Computed values

| compound | space group | functional | result |
|---|---|---|---|
| Ca2YO2(PO4) | Cmc21 | r²SCAN | crystallographic density D_x 3.68 g/cm³; formation energy with respect to competing phases 41 meV per atom; energy of cohesion 6.16 eV per atom |
| Sr3AlO4F | I4/mcm | r²SCAN | crystallographic density D_x 4.87 g/cm³; formation energy with respect to competing phases -30 meV per atom; energy of cohesion 5.71 eV per atom |
| BaScSnSe | Cmcm | r²SCAN | crystallographic density D_x 5.33 g/cm³; energy of cohesion 4.36 eV per atom; electronic DOS g(E_F) 0.401 per eV per atom |
| Cs2Ba2Mg3(CO3)6 | R-3 | r²SCAN | crystallographic density D_x 3.79 g/cm³; formation energy with respect to competing phases 23 meV per atom; energy of cohesion 5.67 eV per atom |
| YbGaSiH | P3m1 | r²SCAN | crystallographic density D_x 7.08 g/cm³; formation energy with respect to competing phases 41 meV per atom; energy of cohesion 3.46 eV per atom; electronic DOS g(E_F) 0.11 per eV per atom |
| DyCoGe3 | I4mm | r²SCAN | crystallographic density D_x 8.40 g/cm³; formation energy with respect to competing phases 32 meV per atom; electronic DOS g(E_F) 0.29 per eV per atom |
| L12 PdCu3 | Pm-3m | PBE | crystallographic density D_x 9.58 g/cm³; formation energy with respect to competing phases -21 meV per atom; energy of cohesion 3.67 eV per atom; electronic DOS g(E_F) 0.42 per eV per atom |
| CsLaSeS | P3m1 | r2SCAN+rVV10 | crystallographic density D_x 4.65 g/cm³; formation energy with respect to competing phases 48 meV per atom; energy of cohesion 4.79 eV per atom |